Computed values

- Sr₂Cs₂STe₂ (C2/m): MACE-MPA-0+D3(BJ) (machine-learned potential) Hill shear modulus 7.64 GPa, E_Hill 20.04 GPa, Hill-averaged Poisson ratio 0.312, isotropic aggregate V_P 2.716 km s⁻¹, polycrystalline transverse sound velocity 1.420 km s⁻¹, Debye temperature (elastic) 132.3 K
- Ni₄AuFe₂ (Imm2): EAM (force field) Hill shear modulus 48.16 GPa, E_Hill 129.5 GPa, Hill-averaged Poisson ratio 0.345, isotropic aggregate V_P 4.351 km s⁻¹, polycrystalline transverse sound velocity 2.119 km s⁻¹, Debye temperature (elastic) 309.4 K
- Ta (Fd-3m): SevenNet-l3i5 (machine-learned potential) Hill shear modulus 57.47 GPa, E_Hill 158.2 GPa, elastic tensor component C11 271.8 GPa, elastic tensor component C12 184.2 GPa, elastic tensor component C44 68.95 GPa, Hill-averaged Poisson ratio 0.377; vs measured: Ta (Im-3m): shear modulus 69.3 GPa (300 K, Hill average of single-crystal elastic constants), Young's modulus 186 GPa (bulk); Ta (body-centered cubic, Im-3m): Poisson's ratio 0.35
- La8W2Te4SeS (C2/m), on the lattice of La8Sb2Te4SeS: PET-OMat-S (machine-learned potential) Hill shear modulus 20.16 GPa, E_Hill 52.92 GPa, Hill-averaged Poisson ratio 0.313, isotropic aggregate V_P 3.325 km s⁻¹, polycrystalline transverse sound velocity 1.736 km s⁻¹, Debye temperature (elastic) 181.0 K
- half-Heusler HfNiSn (F-43m): SevenNet-0 (machine-learned potential) Hill shear modulus 32.00 GPa, E_Hill 88.49 GPa, elastic tensor component C11 178.6 GPa, elastic tensor component C12 99.34 GPa, elastic tensor component C44 27.74 GPa, Hill-averaged Poisson ratio 0.383; vs measured: shear modulus 65.9 GPa (half-Heusler, isotropic polycrystal, printed as c44, RUS), Young's modulus 161.1 GPa (half-Heusler, polycrystal, hot-pressed, RUS), Poisson's ratio 0.223 (half-Heusler, polycrystal, RUS)
- NbNi5 (C2/m): PET-OMat-S (machine-learned potential) Hill shear modulus 78.03 GPa, E_Hill 206.8 GPa, Hill-averaged Poisson ratio 0.325, isotropic aggregate V_P 5.776 km s⁻¹, polycrystalline transverse sound velocity 2.942 km s⁻¹, Debye temperature (elastic) 430.4 K
- Co2WGe2 (I4/mmm): PET-OMat-S (machine-learned potential) Hill shear modulus 36.30 GPa, E_Hill 102.6 GPa, elastic tensor component C11 230.3 GPa, elastic tensor component C12 192.7 GPa, elastic tensor component C13 153.4 GPa, elastic tensor component C33 310.4 GPa
- AgScTeSe (P2/m): PET-MAD-S 1.6 (machine-learned potential) Hill shear modulus 20.22 GPa, E_Hill 54.06 GPa, Hill-averaged Poisson ratio 0.337, isotropic aggregate V_P 3.670 km s⁻¹, polycrystalline transverse sound velocity 1.821 km s⁻¹, Debye temperature (elastic) 209.6 K